The (010) surface of Ba2Au2Sn [Immm] (9.6 Å film) was studied in BEEF-vdW, where its computed band gap equals 0.00 eV.
Cd2 Mg1 Te4 Zn1 [Cm, #8] was studied in MACE-MPA-0 (machine-learned potential), where its volume equals 34.5 Å³ per atom.